DFT results

compound, functional, remark, hopping diffusion barrier in the second easiest direction [eV]
single As adatom on clean InAs(110), HSE06//r²SCAN+rVV10, the same calculation in r2SCAN+rVV10 missed its lab check on barriers, 1.051
"isolated Mo atom on pristine Pnma-NiSi(010) (b < a, c)", r²SCAN+rVV10, "this method missed its lab check on barriers; probably depends on the cell's size; the thin slab distorts; the surface is metastable, as it has a lower form", 2.716
single Mo adatom on Ta(110) with 0.25 ML Bi substituted into the top layer, DFT-PBEsol, "not checked against measurements; the adatom is metastable, as it's lower once it enters or rearranges the surface; it may sink or react before it hops; the adatom is partly embedded, or the surface buckles under it; probably depends on the cell's size; the added element's arrangement is assumed", 1.166
"a single Cu adatom on Si(100)-(2×1), with one H on each dimer atom", rev-vdW-DF2, "the same calculation in r2SCAN+rVV10 missed its lab check on barriers; the adatom is metastable, as it's lower once it enters or rearranges the surface; it may sink or react before it hops; it has partly or wholly broken a bond of the surface", 0.633
a single Pt adatom on bare AlN(10-10), r²SCAN+rVV10, this method missed its lab check on barriers; the program warned about an electronic state, 1.625
a single Ir adatom on bare InP(110), r²SCAN+rVV10, "this method missed its lab check on barriers; the adatom is metastable, as it's lower once it enters or rearranges the surface; it may sink or react before it hops; it lies within the top layers, so is no ordinary adatom", 1.740